DFT results

GGA-PBE predicts that the (110) surface of tetragonal PbBi (#123) (thickness t = 4.9 Å) has an electron work function of 3.45 eV.

RPBE predicts that the (11-20) surface of ScVC2 (R-3m) (7.7 Å film) has an electron work function of 3.67 eV.

GGA-PBEsol predicts that a two-dimensional (2D) nanosheet of GeBiSbSe₄ (remark: doubtful) has an electron work function of 5.61 eV.

r²SCAN predicts that the (100) surface of Ti8CN3 (Cmmm) (10.4 Å film) has an electron work function of 3.48 eV.

GGA-PBE gives a two-dimensional (2D) nanosheet of ZrTe₂ (zirconium ditelluride) an electron work function of 4.84 eV.

GGA-PBE gives the (110) surface of B2 iron monoaluminide (thickness t = 8.0 Å) an electron work function of 4.38 eV.

GGA-PBE predicts that the (110) surface of tetragonal TaRu₂Al (#123) (thickness t = 6.6 Å) has an electron work function of 4.66 eV.

GGA-PBEsol predicts that the (110) surface of B2 cobalt aluminide (#221) (thickness t = 10.0 Å) has an electron work function of 4.96 eV.

GGA-PBEsol predicts that Sn_Sb (site 4 of 4) in a sheet of ordered Sb₂S₀.₅Se₀.₅Te₂ (1-in-8 replacement) (remark: doubtful) has an electron work function of 5.46 eV.

GGA-PBEsol predicts that the (11-20) surface of trigonal Si₂CGe (#156) (thickness t = 8.5 Å) has an electron work function of 4.38 eV.

RPBE gives the (100) surface of Ti2Mo2CN (I-4m2) (6.4 Å film) an electron work function of 3.36 eV.

vdW-DF-C09 predicts that the (0001) surface of hcp Ag (P63/mmc) (11.8 Å film) has an electron work function of 4.62 eV. In the lab, Ag (fcc, Fm-3m) shows a work function of 4.26 eV.

GGA-PBE gives the (110) surface of orthorhombic ordered TiGe₀.₅Si₁.₅ (#20) (thickness t = 17.9 Å) an electron work function of 4.61 eV.

PBE+D3(BJ) predicts that a two-dimensional (2D) nanosheet of rhombohedral NbSTe (#160) (2L) (remark: doubtful) has an electron work function of 5.20 eV.

optB88-vdW gives the (100) surface of orthorhombic Rb₂PdTe₂ (#71) (thickness t = 4.0 Å) an electron work function of 3.59 eV.

GGA-PBEsol gives the (11-20) surface of ZrTiN2 (R-3m) (4.7 Å film) an electron work function of 3.10 eV.

r²SCAN predicts that Br substituting for Te (next to 2 Mo and 1 W) in a sheet of WMoTe4 (12.5% Br) (remark: doubtful) has an electron work function of 4.14 eV.

GGA-PBEsol predicts that the (11-20) surface of MnBi (P63/mmc) (6.2 Å film) has an electron work function of 4.02 eV.

r²SCAN gives a two-dimensional (2D) nanosheet of hexagonal MoPI (#186) (4L) (remark: doubtful) an electron work function of 5.35 eV.

PW91 gives the (100) surface of tetragonal rutile vanadium dioxide (thickness t = 4.5 Å) an electron work function of 5.42 eV. When VO2 (P21/c) is measured, the work function is 4.81 eV.

r²SCAN predicts that the (001) surface of MnP-type palladium monosilicide (#62) (thickness t = 9.1 Å) has an electron work function of 4.78 eV.

SCAN predicts that the (11-20) surface of α-Mg3Bi2 (P-3m1) (7.1 Å film) (remark: doubtful) has an electron work function of 4.37 eV.

GGA-PBE gives a (111) film of MnNi3 (about 8 Å thick, with Pd for the outermost Ni) an electron work function of 5.05 eV.

DFT-LDA gives the (11-20) surface of trigonal PdNiSi (#156) (thickness t = 7.9 Å) an electron work function of 4.99 eV.

r²SCAN predicts that the (11-20) surface of rhombohedral HfNbW₂C₃ (#160) (thickness t = 6.3 Å) has an electron work function of 3.76 eV.

GGA-PBEsol gives the (11-20) surface of hexagonal HfZr₂NbN₄ (#187) (thickness t = 6.2 Å) an electron work function of 3.91 eV.

GGA-PBEsol predicts that the (010) surface of α-gallium (thickness t = 3.8 Å) has an electron work function of 4.12 eV. Experiment gives Ga (α-Ga, Cmce) a work function of 4.35 eV.

DFT-LDA predicts that the (100) surface of Sc3In2N5 (C2/m) (13.8 Å film) has an electron work function of 5.40 eV.

r²SCAN gives the (001) surface of K2NiF4-type Sr₂VO₄ (thickness t = 12.6 Å) an electron work function of 1.96 eV.

GGA-PBEsol gives the (001) surface of NaCl-type scandium monosulfide (thickness t = 7.7 Å) an electron work function of 2.93 eV.

RPBE gives the (001) surface of orthorhombic Ta₂NbC₃ (#71) (thickness t = 4.8 Å) an electron work function of 3.78 eV.

RPBE predicts that the (101) surface of tetragonal NiO (nickel(II) oxide) (#131) (thickness t = 4.9 Å) has an electron work function of 4.92 eV. When NiO (Fm-3m) is measured, the work function is 6.3 eV (photoemission spectroscopy).